* rhombohedral PtBi2Se (space group R-3m): HSE06 hybrid DFT D(E) averaged from about 0.2 eV below to about 0.2 eV above E_F 0.442 states/eV per atom, average band velocity magnitude at E_F 10.24 10⁵ m/s
* tetragonal Sr3YZn4 (space group P4/mmm): HSE06 hybrid DFT D(E) averaged from about 0.2 eV below to about 0.2 eV above E_F 0.607 states/eV per atom
* δ-Al3Ni2: r2SCAN+rVV10 D(E) averaged from about 0.2 eV below to about 0.2 eV above E_F 0.235 states/eV per atom
* monoclinic Hf2ZrTiN4 (space group C2/m), (010) slab, 4.7-Å-thick slab: DFT-LDA D(E) averaged from about 0.2 eV below to about 0.2 eV above E_F 0.667 states/eV per atom
* tetragonal Co2CuAl2 (space group I4/mmm): rMS-RPBEl D(E) averaged from about 0.2 eV below to about 0.2 eV above E_F 0.616 states/eV per atom, spin polarisation near the Fermi level -49.28 %, maximum spin magnetic moment on a single atom 1.341 μB
* orthorhombic Pd2B (space group Pnnm), (110) slab, 3.5-Å-thick slab: HSE06 hybrid DFT D(E) averaged from about 0.2 eV below to about 0.2 eV above E_F 0.354 states/eV per atom
* tetragonal URu2Si2 (space group I4/mmm), (100) slab, 6.2-Å-thick slab: DFT-LDA (remark: not the ground state) D(E) averaged from about 0.2 eV below to about 0.2 eV above E_F 2.090 states/eV per atom, spin polarisation near the Fermi level 62.54 %, maximum spin magnetic moment on a single atom 1.885 μB
* trigonal Au2Zn3 (space group P-3m1), (0001) slab, 10.6-Å-thick slab: r2SCAN+D3(BJ) (remark: doubtful) D(E) averaged from about 0.2 eV below to about 0.2 eV above E_F 0.291 states/eV per atom
* CaLa2Ni4Ga2 (space group C2/m), (110) surface, 7.6 Å film: HSE06 hybrid DFT D(E) averaged from about 0.2 eV below to about 0.2 eV above E_F 0.426 states/eV per atom
* monoclinic Sc3TaNb2C6 (space group C2/m), (010) slab, 14.3-Å-thick slab: vdW-DF2 D(E) averaged from about 0.2 eV below to about 0.2 eV above E_F 0.261 states/eV per atom
* monoclinic Hf2Co4Ga3 (space group C2/m), (010) slab, 8.6-Å-thick slab: r2SCAN meta-GGA D(E) averaged from about 0.2 eV below to about 0.2 eV above E_F 0.523 states/eV per atom, spin polarisation near the Fermi level -4.85 %, maximum spin magnetic moment on a single atom 1.059 μB
* SrLaZn2Si2, (11-20)-oriented slab, ~8 Å thick, indexed on the ordered crystal's axes: r2SCAN meta-GGA D(E) averaged from about 0.2 eV below to about 0.2 eV above E_F 0.564 states/eV per atom